1. rocksalt MgO, Na_Mg-V_Mg, charge -1, spin 1, about C2v symmetry, nucleus: Mg with 6 O at 2.02 to 2.16 Å, 2.02 Å from the atom with the most spin, mean of 2 alike: DD-PBE0 on HSE06 geometries (remark: the isotropic part lacks core polarization) isotropic ²⁵Mg hyperfine coupling a 1.48 MHz, axial ²⁵Mg hyperfine coupling b (A∥ = a + 2b) -0.17 MHz
2. 4H-SiC, B_Si-Mg_Si, 4H polytype, charge -2, spin 1/2, on the quasi-cubic site of Si and the quasi-cubic site of Si, about C1 symmetry, nucleus: Mg with 4 C at 2.07 to 2.20 Å, part of the defect, 2.2 Å from the atom with the most spin: r2SCAN on HSE06 geometries (remark: the isotropic part lacks core polarization) isotropic ²⁵Mg hyperfine coupling a -0.74 MHz, axial ²⁵Mg hyperfine coupling b (A∥ = a + 2b) -3.44 MHz